ZnInO(BO3) [Pnma] | r²SCAN+rVV10 | volume: 10.7 Å³ per atom
Lu2BiO3Cl3 [P21/m] | PBE0 | volume: 20.4 Å³ per atom
Mg2Ni3Cu [R-3m], (11-26) surface plane, spin-restricted | r²SCAN | surface energy: 1.81 J/m²
Sr [Fm-3m], (100) surface plane | r²SCAN+rVV10 | surface energy: 0.42 J/m²
Ca4Cd3ZnHf8O24 [Pmc21], (100) surface plane | r²SCAN | ionization potential: 6.10 eV
CsLi4BaSrLaAl12N16 [I-4] | r²SCAN | shear modulus: 90 GPa | Young's modulus: 220 GPa
Sr7LaFeNb15O48 [P1], neutral O vacancy | r²SCAN | change of the net moment by a vacancy: 0.00 μB
LaCu2O4 [C2/c], (010) surface plane | r²SCAN+U+rVV10 | surface energy: 1.43 J/m²